Crystal, Space group, Case, Theory, Result, expt.
V8C7, P4_332, -, LDA, volumetric mass density 5.96 g/cm3; decomposition energy (negative if stable) 3 meV/atom; Fermi-level density of states 0.46 per eV per atom, density = 5.48 g/cm³ (cubic)
LuFe2Si2, I4/mmm, -, r2SCAN, volumetric mass density 7.59 g/cm3; decomposition energy (negative if stable) -37 meV/atom; atomisation energy per atom 5.15 eV/atom; Fermi-level density of states 0.29 per eV per atom, -
half-Heusler LiMgSb, F-43m, -, r2SCAN, volumetric mass density 3.48 g/cm3; decomposition energy (negative if stable) -85 meV/atom; atomisation energy per atom 2.65 eV/atom, -
Nb3MoSe8, Pm, -, r²SCAN+rVV10, volumetric mass density 6.37 g/cm3; decomposition energy (negative if stable) 12 meV/atom; atomisation energy per atom 4.93 eV/atom; Fermi-level density of states 0.14 per eV per atom, -
TiV5C6, C2/m, -, r2SCAN, volumetric mass density 5.71 g/cm3; decomposition energy (negative if stable) 60 meV/atom; atomisation energy per atom 6.75 eV/atom; Fermi-level density of states 0.51 per eV per atom, -
Sc4V23CuGe24, C2, -, r2SCAN, volumetric mass density 6.70 g/cm3; decomposition energy (negative if stable) 18 meV/atom; atomisation energy per atom 4.68 eV/atom; Fermi-level density of states 0.33 per eV per atom, -
Sr8HgBi5, I-4, -, r²SCAN+rVV10, volumetric mass density 6.26 g/cm3; decomposition energy (negative if stable) 27 meV/atom; atomisation energy per atom 3.10 eV/atom; Fermi-level density of states 0.13 per eV per atom, -
ErNiSn, Pnma, -, r2SCAN, volumetric mass density 9.68 g/cm3; decomposition energy (negative if stable) -44 meV/atom; Fermi-level density of states 0.50 per eV per atom, -
La2Al2Sn, Cmcm, -, r2SCAN, volumetric mass density 5.32 g/cm3; decomposition energy (negative if stable) 3 meV/atom; atomisation energy per atom 4.35 eV/atom; Fermi-level density of states 0.43 per eV per atom, -
Zr5Sb3O, P6_3/mcm, -, r2SCAN, volumetric mass density 7.87 g/cm3; decomposition energy (negative if stable) 84 meV/atom; atomisation energy per atom 5.53 eV/atom; Fermi-level density of states 0.41 per eV per atom, -
Y5V2O12, P-1, -, r²SCAN+U, volumetric mass density 5.07 g/cm3; decomposition energy (negative if stable) 10 meV/atom, -
ordered Sb2Te1.5S1.5, Pmc2_1, -, r²SCAN+rVV10, volumetric mass density 5.58 g/cm3; decomposition energy (negative if stable) 44 meV/atom; atomisation energy per atom 2.97 eV/atom, -
BaPd3Zn2, P6/mmm, -, r2SCAN, volumetric mass density 8.57 g/cm3; decomposition energy (negative if stable) -57 meV/atom; atomisation energy per atom 3.53 eV/atom; Fermi-level density of states 0.28 per eV per atom, -
CaHo2O4, Fd-3m, -, HSE06, volumetric mass density 6.63 g/cm3; decomposition energy (negative if stable) 42 meV/atom, -
Nd5Pd2Bi, I4/mcm, -, r2SCAN, volumetric mass density 8.28 g/cm3; Fermi-level density of states 0.88 per eV per atom, -
Ca3Ni2As3, Cmcm, -, r2SCAN, volumetric mass density 4.88 g/cm3; decomposition energy (negative if stable) 58 meV/atom; atomisation energy per atom 3.97 eV/atom; Fermi-level density of states 0.46 per eV per atom, -
Zn16Si7CO40, Cm, -, r2SCAN, volumetric mass density 3.69 g/cm3; decomposition energy (negative if stable) 134 meV/atom; atomisation energy per atom 4.55 eV/atom, -
tungsten pentoxide, P2/m, -, r²SCAN+U+rVV10, volumetric mass density 7.94 g/cm3; decomposition energy (negative if stable) 57 meV/atom; Fermi-level density of states 0.13 per eV per atom, -
Nb5Pd4P4, I4/m, -, PBEsol, volumetric mass density 8.82 g/cm3; decomposition energy (negative if stable) -1 meV/atom; Fermi-level density of states 0.45 per eV per atom, -
Ni7GaSi16, Fm-3m, -, r2SCAN, volumetric mass density 4.72 g/cm3; decomposition energy (negative if stable) 115 meV/atom; atomisation energy per atom 4.79 eV/atom; Fermi-level density of states 0.24 per eV per atom, -
orthorhombic praseodymium scandate, -, -, r2SCAN, volumetric mass density 5.91 g/cm3; decomposition energy (negative if stable) -60 meV/atom, "density = 5.965 g/cm³ (perovskite, from unit-cell volume)"
ordered MgTe0.8S0.2, I-4m2, -, r²SCAN+rVV10, volumetric mass density 3.57 g/cm3; decomposition energy (negative if stable) 38 meV/atom; atomisation energy per atom 3.34 eV/atom, -
La5Ge2C2, Pnma, -, r²SCAN+rVV10, volumetric mass density 6.26 g/cm3; decomposition energy (negative if stable) 88 meV/atom; atomisation energy per atom 5.54 eV/atom; Fermi-level density of states 0.56 per eV per atom, -
Y6Bi17RhO36, P1, spin-unpolarized, r2SCAN, volumetric mass density 7.68 g/cm3; atomisation energy per atom 4.69 eV/atom, -
CrW12Mo11O48, Cmmm, -, r²SCAN+U, volumetric mass density 8.06 g/cm3; decomposition energy (negative if stable) 1 meV/atom, -
neodymium bismuthide, Fm-3m, -, r²SCAN+rVV10, volumetric mass density 8.66 g/cm3; decomposition energy (negative if stable) -241 meV/atom; Fermi-level density of states 0.12 per eV per atom, -
TaMnIr2, Fm-3m, -, r2SCAN, volumetric mass density 16.78 g/cm3; decomposition energy (negative if stable) 55 meV/atom; atomisation energy per atom 6.90 eV/atom; Fermi-level density of states 0.39 per eV per atom, -
Bi2Se2S, R-3m, -, r²SCAN+D4, volumetric mass density 7.13 g/cm3; decomposition energy (negative if stable) -2 meV/atom, -
K3PdHg2, Immm, -, r2SCAN, volumetric mass density 4.69 g/cm3; decomposition energy (negative if stable) 131 meV/atom; atomisation energy per atom 1.36 eV/atom; Fermi-level density of states 0.48 per eV per atom, -
rock-salt CrN, Fm-3m, -, r2SCAN, volumetric mass density 6.17 g/cm3; decomposition energy (negative if stable) -315 meV/atom; atomisation energy per atom 5.00 eV/atom, "density = 6.1 g/cm³ (NaCl type, X-ray density, X-ray powder diffraction), cohesive energy = 5.15 eV per atom (rock-salt)"
Ba2GeTe2Se2, P2_1/m, -, r²SCAN+rVV10, volumetric mass density 5.32 g/cm3; decomposition energy (negative if stable) -10 meV/atom; atomisation energy per atom 4.14 eV/atom, -
cubic SrNbO3, -, -, r²SCAN+rVV10, volumetric mass density 5.81 g/cm3; atomisation energy per atom 6.60 eV/atom; Fermi-level density of states 0.236 per eV per atom, -